According to transition-state theory on optB88-vdW//r²SCAN+rVV10, the reaction [C3H8N]* + HfCp(NMe2)3 → NMe2* + [C3H8N]Hf(C5H5)(NMe2)2* (HfCp(NMe2)3 = (cyclopentadienyl)tris(dimethylamido)hafnium) at a full inhibitor layer of trimethylamine (bound by NMe3 → C3H8N* + ½ H2; 3.4 per nm²), less one molecule per cell, on clean (110) surface of tungsten (1.48 nm² supercell, gas pressure 10 Pa) (remark: not checked against measurements; with estimated vibrations) has a log10 k$_{fwd}$ (k$_{fwd}$ in s⁻¹, adsorbed reactant) at 250 °C of -17.8.
According to r²SCAN + spin-orbit coupling + Boltzmann transport with a constant mean free path, AlC$_{2}$Ta$_{3}$ MAX phase (geometry optimized at the r²SCAN level) (remark: not checked against measurements) has a Δρ$_{⊥}$/ρ$_{0}$ (orbital, averaged over three axes, Bλ = 100 T·nm) of 5.8 %, a Δρ$_{⊥}$/ρ$_{0}$ (orbital, averaged over three axes, Bλ = 1000 T·nm) of 280 %, a three-axis-averaged longitudinal orbital magnetoresistance at Bλ = 100 T·nm of 0.90 % and a three-axis-averaged longitudinal orbital magnetoresistance at Bλ = 1000 T·nm of 9.3 %.
According to (RPA+rSE)@PBEsol//r²SCAN+rVV10, the reaction OH(surface) + HCl(g) → Cl(surface) + H2O(g) on hydroxylated (0001) surface of α-Al$_{2}$O$_{3}$ (15.3 bridging OH per nm²) after OH-to-Cl exchange of 0.7 per nm² (cell area 1.37 nm²) (remark: not checked against measurements) has a ΔE$_{r}$ averaged over coverage from 0 to this value of 0.42 eV.
According to RPBE//rev-vdW-DF2, decomposition of adsorbed Sc(CH$_{3}$)Cl$_{2}$ to adsorbed ScCl$_{2}$ and adsorbed CH$_{3}$ on Al/Sc-terminated Al$_{3}$Sc(111) (remark: this method puts whole depositions too far uphill) has a reaction energy E$_{rxn}$, non-interacting separate adsorbates of 0.07 eV.